Computed values

Task: estimate the PET-OMat-S (machine-learned potential) result for Ni3Ag3Sn2 (space group Amm2) (-1% biaxial strain in the (001) plane).
Answer: ΔE vs. the undeformed cell 0.999 meV atom⁻¹ and average in-plane stress (tensile positive) -0.976 GPa

Task: estimate the rigid-ion Morse (force field) result for MnCoSn2O6 (space group R3) (+3% biaxial strain in the (0001) plane, other dimensions held) (remark: not the ground state).
Answer: ΔE vs. the undeformed cell 23.68 meV atom⁻¹ and average in-plane stress (tensile positive) 10.25 GPa

Task: estimate the PET-OMAD-S+D3(BJ) (machine-learned potential) result for ordered Ge1.5Si1.5N4 (space group Cc) (under biaxial strain of +3% in the (010) plane, other dimensions fixed).
Answer: ΔE vs. the undeformed cell 28.87 meV atom⁻¹ and average in-plane stress (tensile positive) 12.91 GPa

Q: What does MACE-MPA-0 (machine-learned potential) give for SnCdO3 (space group R32) (-3% (0001) biaxial strain)?
A: The ΔE vs. the undeformed cell is 20.72 meV atom⁻¹ and the average in-plane stress (tensile positive) is -8.365 GPa.

Q: What does CHGNet 0.3.0+D3(BJ) (machine-learned potential) give for SnTiSr2O6 (space group I4/m) (under uniaxial strain of +1.6% in the [001] direction, other dimensions fixed)?
A: The ΔE vs. the undeformed cell is 2.695 meV atom⁻¹ and the axial stress under uniaxial loading (tensile positive) is 4.119 GPa.

Q: What does LDA give for ordered Zr0.5Ti0.5O2 (space group Cmmm) (+0.8% (100) biaxial strain)?
A: The ΔE vs. the undeformed cell is 2.470 meV atom⁻¹ and the average in-plane stress (tensile positive) is 4.295 GPa.

Task: estimate the PBE+D3(BJ) result for GeF2 (space group Pnma) (-1.5% (001) biaxial strain).
Answer: ΔE vs. the undeformed cell 1.316 meV atom⁻¹ and average in-plane stress (tensile positive) -0.656 GPa

Q: What does GGA-PBE give for ordered Sn0.5Ge0.5O2 (space group P2/c) (-1% (001) biaxial strain)?
A: The ΔE vs. the undeformed cell is 2.392 meV atom⁻¹ and the average in-plane stress (tensile positive) is -3.350 GPa.

Q: What does PET-OMat-S (machine-learned potential) give for NiMn2S2Se (space group P3m1) (+2% (11-20) biaxial strain)?
A: The ΔE vs. the undeformed cell is 4.667 meV atom⁻¹ and the average in-plane stress (tensile positive) is 2.392 GPa.

Q: What does Tersoff (force field) give for GeSi2 (space group P3m1) (-0.8% (11-20) biaxial strain)?
A: The ΔE vs. the undeformed cell is 1.642 meV atom⁻¹ and the average in-plane stress (tensile positive) is -1.592 GPa.

Task: estimate the SevenNet-0 (machine-learned potential) result for AlFeMnSb (space group P21) (under uniaxial strain of -3% in the [001] direction).
Answer: ΔE vs. the undeformed cell 4.747 meV atom⁻¹ and axial stress under uniaxial loading (tensile positive) -3.511 GPa

Task: estimate the EAM (force field) result for CoNiCu2 (space group Pmm2) (+1.5% uniaxial strain along [001]).
Answer: ΔE vs. the undeformed cell 1.426 meV atom⁻¹ and axial stress under uniaxial loading (tensile positive) 2.576 GPa

Q: What does PET-MAD-S 1.6 (machine-learned potential) give for InKTe2 (space group I4/mcm) (under biaxial strain of +4.5% in the (110) plane, other dimensions fixed)?
A: The ΔE vs. the undeformed cell is 20.62 meV atom⁻¹ and the average in-plane stress (tensile positive) is 1.905 GPa.

Task: estimate the optB88-vdW result for ordered Sn0.25Ge0.75O2 (space group P2) (under uniaxial strain of -1% in the [001] direction).
Answer: ΔE vs. the undeformed cell 0.866 meV atom⁻¹ and axial stress under uniaxial loading (tensile positive) -2.772 GPa

Q: What does PET-OMAD-S (machine-learned potential) give for InScYN3 (space group P3m1) (-1.5% (0001) biaxial strain)?
A: The ΔE vs. the undeformed cell is 7.250 meV atom⁻¹ and the average in-plane stress (tensile positive) is -6.214 GPa.

Q: What does LDA give for ZnCd2Pt (space group P4/mmm) (under uniaxial strain of +2% in the [001] direction) (remark: doubtful)?
A: The ΔE vs. the undeformed cell is 0.687 meV atom⁻¹.

Q: What does GGA-PBE give for GaAlN2 (space group P3m1) (+1.2% uniaxial strain along [1-100])?
A: The ΔE vs. the undeformed cell is 1.447 meV atom⁻¹ and the axial stress under uniaxial loading (tensile positive) is 3.560 GPa.

Q: What does PET-MAD-S 1.6 (machine-learned potential) give for ordered Si0.5Ge0.5 (space group Pmma) (+1.2% (100) biaxial strain)?
A: The ΔE vs. the undeformed cell is 3.011 meV atom⁻¹ and the average in-plane stress (tensile positive) is 1.886 GPa.

Task: estimate the GGA-PBE result for Sn3Ag2 (space group P-3m1) (under uniaxial strain of -3% in the [11-20] direction) (remark: doubtful).
Answer: ΔE vs. the undeformed cell 2.221 meV atom⁻¹

Q: What does PET-MAD-S 1.6+D3(BJ) (machine-learned potential) give for ordered Hf0.5Zr0.5Cl4 (space group P-1) (-3.6% (100) biaxial strain)?
A: The ΔE vs. the undeformed cell is 5.089 meV atom⁻¹ and the average in-plane stress (tensile positive) is -0.890 GPa.

Q: What does SevenNet-0 (machine-learned potential) give for Ni3Cu5 (space group P2/m) (+1.5% biaxial strain in the (010) plane, other dimensions held)?
A: The ΔE vs. the undeformed cell is 5.147 meV atom⁻¹ and the average in-plane stress (tensile positive) is 4.659 GPa.

Task: estimate the GFN1-xTB (tight binding) result for PtS2 (space group P-3m1) (+1% (0001) biaxial strain).
Answer: ΔE vs. the undeformed cell 0.288 meV atom⁻¹ and average in-plane stress (tensile positive) 0.378 GPa

Q: What does GFN1-xTB (tight binding) give for Ga3In2AlN6 (space group Cm) (under uniaxial strain of +1% in the [100] direction)?
A: The ΔE vs. the undeformed cell is 0.507 meV atom⁻¹ and the axial stress under uniaxial loading (tensile positive) is 1.142 GPa.

Q: What does MACE-MPA-0 (machine-learned potential) give for a freestanding sheet of NbS2 (+1.5% in-plane biaxial strain)?
A: The ΔE vs. the undeformed cell is 4.233 meV atom⁻¹ and the average in-plane stress (tensile positive) is 1.354 N/m.